Q: What does r2SCAN give for MgIn (space group P4/mmm)?
A: The reflectance (450 nm) is 83 %, the reflectance (550 nm) is 85 %, the reflectance (633 nm) is 81 % and the reflectance (650 nm) is 80 %.

Q: What does r²SCAN shifted to the HSE06 gap give for CsRbAuF6 (space group Cm)?
A: The refractive index at long wavelengths is 1.67, the electronic permittivity is 2.80, the refractive index at 589 nm is 1.72, the birefringence at long wavelengths is 0.091, the birefringence at 589 nm is 0.133 and the onset of direct absorption at 1 per μm is 2.67 eV.

Task: estimate the r2SCAN result for Ba₂Pd₃Zn₅ (space group Ibam).
Answer: volume 21.3 Å³ per atom

Task: estimate the r2SCAN result for Nb₂Ni₂In (space group P4₂/mnm).
Answer: plasma frequency 2.01 eV, rms Fermi velocity 2.00 ×10⁵ m/s, resistivity times mean free path 26.9 ×10⁻¹⁶ Ω m², lowest plasma frequency 1.57 eV, highest plasma frequency 2.20 eV and resistivity times mean free path along best axis 23.3 ×10⁻¹⁶ Ω m²

Q: What does r2SCAN give for Ba₆Rh₂Ag (space group P3̄1m)?
A: The mean Bader basin volume (Ba) is 42.9 Å³, the mean Bader basin volume (Rh) is 43.5 Å³ and the mean Bader basin volume (Ag) is 56.6 Å³.

Task: estimate the r2SCAN result for Sc₄GaC₂Sb (space group P6̄m2).
Answer: bulk modulus 101 GPa

Q: What does HSE06 give for Sr₂Sn(OH)₈ (space group P2₁/c)?
A: The calculated band gap is 5.74 eV.

Q: What does r2SCAN give for Y₂CoGe₄ (space group Amm2)?
A: The electrons per atom (filled shells, Ge 4p) is 2.8 and the band centre from the Fermi level (filled shells, Ge 4p) is -3.07 eV.

Task: estimate the r²SCAN+rVV10 result for CuInSnSe₄ (space group I4̄).
Answer: gap slope with pressure -19.7 meV/GPa, calculated gap slope with log volume 0.72 eV, calculated least direct gap slope with log volume 0.72 eV and hydrostatic bulk modulus 36.6 GPa

Task: estimate the r2SCAN result for Mg₂PdCu (space group P4/mmm).
Answer: resistivity times mean free path along worst axis 8.64 ×10⁻¹⁶ Ω m²

Q: What does r²SCAN+U shifted to the HSE06 gap give for marokite-type Mn₃O₄?
A: The refractive index at 589 nm (along a) is 2.68, the refractive index at 589 nm (along b) is 2.74 and the refractive index at 589 nm (along c) is 2.52.
Experiment gives Mn3O4 (hausmannite) a refractive index of 2.15 (along c, lithium light). Experiment gives Mn3O4 (hausmannite, I41/amd) a refractive index of 2.46 (at 671 nm, in the basal plane).

Task: estimate the r2SCAN result for Na2MnInSe4 (space group P2/m).
Answer: nearest neighbours (Mn–Se) 2.61 Å, nearest neighbours (In–Se) 2.73 Å and nearest neighbours (Na–Se) 2.95 Å

Task: estimate the r2SCAN result for MgPuN2 (space group C2/m).
Answer: electron density of states mass 12 m_e, effective density of conduction states at 300 K 1e+21 per cm³, distance to the next conduction band of its spin 0.16 eV, hole mass 5.2 m_e, hole density of states mass 6.9 m_e and effective density of valence states at 300 K 4.6e+20 per cm³

Q: What does r2SCAN give for La₂SnO₂ (space group I4/mmm)?
A: The interband ε2 (0.5 eV) is 4.0, the interband ε2 (0.75 eV) is 1.4, the interband ε2 (1 eV) is 0.68, the interband ε2 (1.25 eV) is 0.43, the interband ε2 (1.5 eV) is 0.31 and the interband ε2 (2 eV) is 0.22.

Q: What does r2SCAN give for Ac(OH)2Cl (space group P21/m)?
A: The electron mass (at 4° from [101]) is 0.44 m_e and the electron mass (across that direction) is 0.39 m_e.

Q: What does HSE06 give for KCoFe(PO4)2 (space group P21/c)?
A: The calculated least direct gap is 3.53 eV.